Simulation summary

| crystal | system | theory | remark | energy referenced to the wurtzite polymorph [meV per formula unit] |
|---|---|---|---|---|
| Ca-doped zinc-blende ZnS (16.7% of cations replaced) | stress-free, one quasi-random Zn40Ca8S48 cell | DFT-PBEsol | not checked against measurements | 8.7 |
| Mg/Hf co-doped rocksalt AlN with 12.5% Mg and 12.5% Hf on the cation sites | stress-free, one quasi-random Al36Mg6Hf6N48 cell | r2SCAN+rVV10 | this method missed its lab check | 139.0 |
| GaN:Cr (25 cat%), layered hexagonal structure with the layers fixed flat | stress-free, one quasi-random Ga36Cr12N48 cell | r2SCAN+rVV10 | not checked against measurements; a structure has almost no gap, so the k-mesh may be too coarse; an electronic state is unsure | 270.7 |
| layered hexagonal (held flat) Al0.67Sc0.33N with Zn on 4.17% of the cation sites and Hf on 4.17% of the cation sites | stress-free, one quasi-random Al28Sc16Hf2Zn2N48 cell | DFT-PBEsol | not checked against measurements | 25.1 |
| Zn/W co-doped rocksalt AlN with 12.5% Zn and 4.17% W on the cation sites | stress-free, one quasi-random Al40Zn6W2N48 cell | DFT-r2SCAN | the same calculation in r2SCAN+rVV10 missed its lab check | 341.7 |
| Mg/Hf co-doped rocksalt Al₀.₆₇Sc₀.₃₃N with 4.17% Mg and 4.17% Hf on the cation sites | stress-free, one quasi-random Al28Sc16Hf2Mg2N48 cell | HSE06 on r2SCAN+rVV10 geometries | the same calculation in r2SCAN+rVV10 missed its lab check | 74.7 |
| cation-anion co-doped bulk Al₀.₆₇Sc₀.₃₃N in the graphite-like hexagonal phase (sheets held planar, Hf replacing 2.08% of cations and C replacing 2.08% of anions) | stress-free, one quasi-random Al31Sc16HfCN47 cell | DFT-r2SCAN | not checked against measurements | 86.2 |
| zb-AlN:Ca,Sn with Ca on 8.33% and Sn on 8.33% of cation sites | stress-free, one quasi-random Al40Ca4Sn4N48 cell | DFT-r2SCAN | not checked against measurements | 37.0 |
| Be/Hf co-doped rocksalt GaN with 4.17% Be and 4.17% Hf on the cation sites | stress-free, one quasi-random Ga44Be2Hf2N48 cell | DFT-r2SCAN | the same calculation in r2SCAN+rVV10 missed its lab check | 857.2 |
| rock salt GaN with Be on 16.7% of the cation sites and Hf on 16.7% of the cation sites | stress-free, one quasi-random Ga32Be8Hf8N48 cell | r2SCAN+rVV10 | this method missed its lab check | 554.1 |
| Al-substituted Zn₀.₆₇Mg₀.₃₃O in the zinc blende structure, 8.33% of cation sites, charge-balanced by empty cation sites (4.17% of cation sites) | stress-free, one quasi-random Zn26Mg16Al4O48 cell | DFT-r2SCAN | not checked against measurements | 35.3 |
| AlN:Be,Sn (12.5 and 12.5 cat%, respectively), layered hexagonal structure with the layers fixed flat | stress-free, one quasi-random Al36Be6Sn6N48 cell | HSE06 on r2SCAN+rVV10 geometries | not checked against measurements | 273.8 |
| Al₀.₆₇Sc₀.₃₃N in the zinc blende structure with As on 2.08% of anion sites | stress-free, one quasi-random Al32Sc16N47As cell | DFT-PBEsol | not checked against measurements | 101.3 |
| Na/B co-doped rocksalt ZnO with 4.17% Na and 4.17% B on the cation sites | stress-free, one quasi-random Zn44Na2B2O48 cell | DFT-PBEsol | the same calculation in r2SCAN+rVV10 missed its lab check | 213.7 |
| layered hexagonal (held flat) GaN with Mg on 6.25% of the cation sites and W on 2.08% of the cation sites | stress-free, one quasi-random Ga44Mg3WN48 cell | r2SCAN+rVV10 | not checked against measurements | 412.8 |
| layered hexagonal (held flat) AlN with Mg on 25% of the cation sites and Zr on 25% of the cation sites, with the dopants filling adjacent basal planes in turn | stress-free, Al24Mg12Zr12N48 cell | DFT-r2SCAN | not checked against measurements | 31.8 |
| Mg/Hf co-doped rocksalt AlN with 25% Mg and 25% Hf on the cation sites | stress-free, one quasi-random Al24Mg12Hf12N48 cell | DFT-r2SCAN | the same calculation in r2SCAN+rVV10 missed its lab check | -59.3 |
| zb-GaN:Be,Ge with Be on 12.5% and Ge on 12.5% of cation sites | stress-free, one quasi-random Ga36Be6Ge6N48 cell | DFT-PBEsol | not checked against measurements | -15.7 |
| zinc blende Zn0.67Mg0.33O with Al on 12.5% of the cation sites and compensating vacancies on 6.25% of the cation sites | stress-free, one quasi-random Zn23Mg16Al6O48 cell | DFT (LDA) | not checked against measurements | 42.4 |
| phosphorus-substituted Al₀.₇₅Sc₀.₂₅N in the layered hexagonal structure held planar, with 4.17% of anion sites occupied by P | stress-free, one quasi-random Al36Sc12P2N46 cell | DFT-PBEsol | not checked against measurements | 147.0 |
| zinc blende AlN with Nd on 4.17% of the cation sites | stress-free, one quasi-random Al46Nd2N48 cell | DFT-r2SCAN | not checked against measurements | 53.9 |
| B/Lu co-doped rocksalt AlN with 16.7% B and 16.7% Lu on the cation sites | stress-free, one quasi-random Al32B8Lu8N48 cell | HSE06 on r2SCAN+rVV10 geometries | the same calculation in r2SCAN+rVV10 missed its lab check | 323.0 |
| AlN:Be,Zr (8.33 and 8.33 cat%, respectively), layered hexagonal structure with the layers fixed flat | stress-free, one quasi-random Al40Be4Zr4N48 cell | r2SCAN+rVV10 | not checked against measurements | 179.2 |
| rs-ZnO with 4.17% Zr and 4.17% charge-compensating vacancies on the cation sites | stress-free, one quasi-random Zn44Zr2O48 cell | DFT (LDA) | the same calculation in r2SCAN+rVV10 missed its lab check | 128.8 |
| rock salt GaN with Mg on 25% of the cation sites and Sn on 25% of the cation sites | stress-free, one quasi-random Ga24Mg12Sn12N48 cell | DFT-r2SCAN | the same calculation in r2SCAN+rVV10 missed its lab check | 445.4 |
| rock salt Al0.75Sc0.25N with As on 4.17% of the anion sites | stress-free, one quasi-random Al36Sc12N46As2 cell | HSE06 on r2SCAN+rVV10 geometries | the same calculation in r2SCAN+rVV10 missed its lab check | 273.0 |
| halite-type AlN with iron replacing 8.33% of the host cations | stress-free, one quasi-random Al44Fe4N48 cell | DFT-r2SCAN | the same calculation in r2SCAN+rVV10 missed its lab check; an electronic state is unsure | 348.5 |
| Al₀.₇₅Sc₀.₂₅N:Zn,Zr (4.17 and 4.17 cat%, respectively), layered hexagonal structure with the layers fixed flat | stress-free, one quasi-random Al32Sc12Zr2Zn2N48 cell | DFT-r2SCAN | not checked against measurements | 106.8 |
| Al-substituted Zn₀.₆₇Mg₀.₃₃O in the zinc blende structure, 4.17% of cation sites, charge-balanced by empty cation sites (2.08% of cation sites) | stress-free, one quasi-random Zn29Mg16Al2O48 cell | r2SCAN+rVV10 | not checked against measurements | 35.4 |
| Ga/Gd co-doped rocksalt AlN with 16.7% Ga and 16.7% Gd on the cation sites | stress-free, one quasi-random Al32Ga8Gd8N48 cell | DFT-PBEsol | the same calculation in r2SCAN+rVV10 missed its lab check | 357.2 |
| Na/Al co-doped rocksalt ZnO with 4.17% Na and 4.17% Al on the cation sites | stress-free, one quasi-random Zn44Na2Al2O48 cell | DFT-PBEsol | the same calculation in r2SCAN+rVV10 missed its lab check | 186.1 |
| rock salt AlN with C on 4.17% of the anion sites and O on 4.17% of the anion sites | stress-free, Al48C2N44O2 cell | DFT-PBEsol | the same calculation in r2SCAN+rVV10 missed its lab check | 200.7 |